Calculations on Al2 Ca3 Ga4 (C2/m) with DFT (r2SCAN) yield a heat of formation of -0.50 eV per atom. With PET-MAD-S 1.6 (machine-learned potential), we obtain for S2 Se6 Sn3 Ta1 (P2/m) (remark: doubtful: it includes the strain energy of another functional's geometry) a heat of formation of -0.54 eV per atom. Calculations on Al1 S3 Se1 Ta1 (C2/m) with HSE06+D3(BJ) (remark: doubtful: it includes the strain energy of another functional's geometry) yield a heat of formation of -1.04 eV per atom. Calculations on Ir3 P8 Rh1 (P1) with DFT (r2SCAN) yield a heat of formation of -0.81 eV per atom. With hybrid DFT (HSE06), we obtain for Al2 Ca1 Pt1 (R3m) (remark: doubtful: it includes the strain energy of another functional's geometry) a heat of formation of -0.87 eV per atom. With DFT (r2SCAN), we obtain for Cu4 O4 S3 Se1 Y4 (I4mm) a heat of formation of -2.25 eV per atom. Calculations on Au1 Cu2 Lu4 Pd1 (Pm) with r²SCAN+SOC (remark: doubtful: it includes the strain energy of another functional's geometry) yield a heat of formation of -0.63 eV per atom. Calculations on Ge2 Se1 Te1 (Pmc21) with rev-vdW-DF2 yield a heat of formation of -0.12 eV per atom. Calculations on Ti5 V7 (P-3m1) with PET-OMat-S (machine-learned potential) yield a heat of formation of 0.08 eV per atom. With DFT-PBEsol, we obtain for Ge2 Si7 Sn3 (Cm) a heat of formation of 0.10 eV per atom. With DFT-PBEsol, we obtain for Cu2ZnGeTeSe3 (Cm) a heat of formation of -0.28 eV per atom. Calculations on Co1 Ir3 Nb4 Pb4 (P-43m) with DFT-PBEsol yield a heat of formation of -0.09 eV per atom. Calculations on Ag4 Sc1 Y1 (Cmmm) with DFT (r2SCAN) yield a heat of formation of -0.30 eV per atom. Calculations on Co2 Cu1 Sn4 (R-3m) with SevenNet-0 (machine-learned potential) yield a heat of formation of -0.05 eV per atom. Calculations on CdInPSe (R3m) with hybrid DFT (HSE06) yield a heat of formation of -0.53 eV per atom. Calculations on Fe1 O6 Sc2 V1 (P21/c) with GAM (remark: doubtful: it includes the strain energy of another functional's geometry) yield a heat of formation of -2.18 eV per atom. With DFT-PBEsol, we obtain for Au2 Ba1 S1 Se3 Sn1 (P1) a heat of formation of -0.70 eV per atom. Calculations on Mo6 Nb5 Ti1 (Immm) with hybrid DFT (HSE06) (remark: doubtful: it includes the strain energy of another functional's geometry) yield a heat of formation of -0.11 eV per atom. Calculations on a sheet of Ta2Se (P4/nmm) (1 layer) with rVV10 yield a heat of formation of -0.32 eV per atom. Calculations on Ga2 In3 Mg1 O8 (Imm2) with SevenNet-0 (machine-learned potential) yield a heat of formation of -1.76 eV per atom. With SevenNet-0 (machine-learned potential), we obtain for Br6 Rb2 Zr1 (Fm-3m) a heat of formation of -1.75 eV per atom. With hybrid DFT (HSE06), we obtain for Ca1 I1 N1 Sr1 (R-3m) a heat of formation of -1.20 eV per atom. With DFT (LDA), we obtain for H1 O1 Se1 Y1 (P21/m) (remark: doubtful: it includes the strain energy of another functional's geometry) a heat of formation of -2.18 eV per atom. With DFT-PBEsol, we obtain for C4 Ge2 Si1 Sn1 (I-4) a heat of formation of 0.34 eV per atom. With DFT (r2SCAN), we obtain for Li2 Mg1 Na2 Te4 Zn1 (Cm) a heat of formation of -1.03 eV per atom. Calculations on Al2 Ir3 Mo1 (P4/mmm) with vdW-DF3-opt1 (remark: doubtful: it includes the strain energy of another functional's geometry) yield a heat of formation of -0.72 eV per atom. Calculations on Ba3SrS2H4 (Cm) with DFT-PBEsol yield a heat of formation of -1.16 eV per atom. Calculations on ZrTi3V2C6 (C2/m) with BLYP (remark: doubtful: it includes the strain energy of another functional's geometry) yield a heat of formation of -0.81 eV per atom. Calculations on S7 Se1 Ta4 (Pm) with r²SCAN+D3(BJ) yield a heat of formation of -1.22 eV per atom. Calculations on Al4 Nb1 (Cm) with DFT-PBEsol yield a heat of formation of -0.19 eV per atom. With SCAN+rVV10, we obtain for Sc2 Te3 (R-3c) (remark: doubtful: it includes the strain energy of another functional's geometry) a heat of formation of -1.32 eV per atom. With hybrid DFT (HSE06), we obtain for SrSiV2O8 (P-3) a heat of formation of -2.70 eV per atom.